formula & space group & case & theory & remark & result \\
\hline
strontium vanadium fluoride SrV₂F₁₂ & C2/c & - & r2SCAN+U+rVV10 & - & average volume per atom 13.0 Å³/atom \\
lithium calcium magnesium fluoride LiCa₇Mg₁₆F₄₈ & P2 & - & r2SCAN meta-GGA & - & density ρ 2.84 g/cm³; energy above the lowest-energy combination of other phases 59 meV/atom; E_coh per atom 5.01 eV/atom \\
Cd(OH)F & P3̄m1 & (0001) face & r2SCAN+rVV10 & - & ionisation energy I at the semilocal level 8.31 eV; electron affinity Eea calculated with a semilocal XC functional 5.58 eV \\
lithium indium nitride Li₃In₄N₄ & R3m & - & r2SCAN meta-GGA & - & E_form -0.27 eV/atom \\
LiNbSeS & P63mc & (10-13) surface & r2SCAN+rVV10 & may be polar & γ_surf 1.26 J/m² \\
barium hafnium sulfide Ba₁₁Hf₅S₂₃ & P1̄ & - & r2SCAN+rVV10 & - & weighted surface energy γ̄ (Wulff shape) 0.39 J/m²; Wulff area fraction of the main facet family 59 % \\
YCo2Al3Si2O12 & I41/acd & - & r2SCAN+U & - & theoretical minimum direct band gap 4.05 eV; theoretical energy gap including spin-orbit interaction 4.04 eV \\
InBO3 & R3 & neutral O vacancy, O-rich & r2SCAN meta-GGA & - & energy of formation 5.35 eV \\